Computed values

- Mo2Ta3B6 (space group #65): DFT-r2SCAN density of states at the Fermi level 0.37 per eV per atom
- Al5Pt3Y2 (space group #36): DFT-r2SCAN density of states at the Fermi level 0.42 per eV per atom
- In3Pt12Sb (space group #123): DFT-r2SCAN density of states at the Fermi level 0.55 per eV per atom
- Al2Ag3Sr (space group #62): DFT-r2SCAN density of states at the Fermi level 0.43 per eV per atom
- Sn4ZnIr3Sr2 (space group #115): DFT-r2SCAN density of states at the Fermi level 0.61 per eV per atom
- BaFe2AsP (space group I4mm): DFT-r2SCAN density of states at the Fermi level 0.10 per eV per atom
- TmPdIn (space group P-62m): DFT-r2SCAN density of states at the Fermi level 0.68 per eV per atom
- InCuPtNi (space group #216): DFT-r2SCAN density of states at the Fermi level 0.52 per eV per atom
- GaInMg2Sr (space group #107): DFT-r2SCAN density of states at the Fermi level 0.46 per eV per atom
- ordered Hf0.5Zr2.5N2 (space group #12): DFT-r2SCAN density of states at the Fermi level 0.48 per eV per atom
- MgAgTe2 (space group #38): r2SCAN+rVV10 density of states at the Fermi level 0.39 per eV per atom
- PdSbSe3 (space group #11): r2SCAN+rVV10 density of states at the Fermi level 0.70 per eV per atom
- Ir5MoMg2B2 (space group #127): DFT-r2SCAN density of states at the Fermi level 0.22 per eV per atom
- RuLa3 (space group #63): DFT-r2SCAN density of states at the Fermi level 1.18 per eV per atom
- PdMoNb2 (space group #123): DFT-r2SCAN density of states at the Fermi level 0.89 per eV per atom
- Pt2BiO4 (space group #88): DFT-r2SCAN density of states at the Fermi level 0.31 per eV per atom
- Cu2La3S6 (space group #139): DFT-r2SCAN density of states at the Fermi level 0.094 per eV per atom
- Ag2CaSi2 (space group #129): DFT-r2SCAN density of states at the Fermi level 0.36 per eV per atom
- In5CoCa (space group #123): DFT-r2SCAN density of states at the Fermi level 0.35 per eV per atom
- RhSbTe4 (space group P2/m): r2SCAN+rVV10 density of states at the Fermi level 0.42 per eV per atom
- Sn4Y3 (space group #63): DFT-r2SCAN density of states at the Fermi level 0.32 per eV per atom
- In3Zr13 (space group #38): DFT-r2SCAN density of states at the Fermi level 1.01 per eV per atom
- Ga2Au8Si (space group #12): DFT-r2SCAN density of states at the Fermi level 0.27 per eV per atom
- Mn3Cu3S8 (space group #166): DFT-r2SCAN density of states at the Fermi level 0.33 per eV per atom
- Au3Ba5 (space group #12): DFT-r2SCAN density of states at the Fermi level 0.90 per eV per atom
- ordered YGa1.5Al1.5 (space group #166): DFT-r2SCAN density of states at the Fermi level 0.31 per eV per atom
- Al3PdIr2Sc3 (space group #189): DFT-r2SCAN density of states at the Fermi level 0.60 per eV per atom
- MoTa2Te2S4 (space group #156): r2SCAN+rVV10 density of states at the Fermi level 0.58 per eV per atom
- Rh3NiTi8 (space group #123): DFT-r2SCAN density of states at the Fermi level 0.47 per eV per atom
- AlRhYb (space group #62): DFT-r2SCAN density of states at the Fermi level 0.87 per eV per atom
- KPuIrO6 (space group Imma): r2SCAN+U density of states at the Fermi level 0.17 per eV per atom
- MgIr2B2 (space group I4/mmm): DFT-r2SCAN density of states at the Fermi level 0.13 per eV per atom